formula, space group, case, functional, result
α-quartz silicon(IV) oxide, P3_121, (0001)-plane biaxial strain: -2%, PET-OMat-S+D3(BJ) (machine-learned potential), "energy relative to the unstrained cell 2.953 meV/atom; mean in-plane stress, positive in tension -1.934 GPa"
Ag4 As1 Sb1, P4mm, under uniaxial strain of -3% in the [100] direction, PET-OMat-S (machine-learned potential), "energy relative to the unstrained cell 1.892 meV/atom; uniaxial stress, positive in tension -0.936 GPa"
As1 Fe2 Sb1, Amm2, (001)-plane biaxial strain: +2%, PET-OMat-S (machine-learned potential), "energy relative to the unstrained cell 7.123 meV/atom; mean in-plane stress, positive in tension 3.589 GPa"
Bi3 Se4, R-3m, under uniaxial strain of +0.8% in the [11-20] direction, GFN1-xTB (tight binding), "energy relative to the unstrained cell -0.822 meV/atom; uniaxial stress, positive in tension -0.876 GPa"
Al1 Mo6 Pt1, P-4m2, under uniaxial strain of -1.5% in the [100] direction, EAM (force field), "energy relative to the unstrained cell 3.861 meV/atom; uniaxial stress, positive in tension -5.103 GPa"
InBP2, R3m, -1.2% biaxial strain in the (0001) plane, PET-OMAD-S (machine-learned potential), "energy relative to the unstrained cell 2.309 meV/atom; mean in-plane stress, positive in tension -1.739 GPa"
H4 Hf1 V2, I4_1/a, (001)-plane biaxial strain: -1%, PET-OMat-S (machine-learned potential), "energy relative to the unstrained cell 1.321 meV/atom; mean in-plane stress, positive in tension -2.607 GPa"
beta-tritin tetranitride, P6_3/m, (11-20)-plane biaxial strain: +1%, DFT (LDA), "energy relative to the unstrained cell 1.996 meV/atom; mean in-plane stress, positive in tension 2.008 GPa"
C1 Hf1 Si1 Ta1, R3m, "ε_biax = +2.4% in the (0001) plane, all other strains zero", PET-MAD-S 1.6 (machine-learned potential), "energy relative to the unstrained cell 18.94 meV/atom; mean in-plane stress, positive in tension 8.329 GPa"
Na1 O6 Sr1 Ta2, Cmmm, (001)-plane biaxial strain: -2%, PET-OMAD-S (machine-learned potential), "energy relative to the unstrained cell 9.287 meV/atom; mean in-plane stress, positive in tension -5.931 GPa"
Hg1 S1 Se1 Zn1, R3m, under uniaxial strain of -1% in the [0001] direction, Stillinger-Weber (force field), "energy relative to the unstrained cell 0.653 meV/atom; uniaxial stress, positive in tension -0.873 GPa"
wurtzite beryllium monoxide, P6_3mc, "[0001], [11-20] shear strain component = +2.25%", Tersoff (force field), energy relative to the unstrained cell 1.915 meV/atom; shear stress 3.664 GPa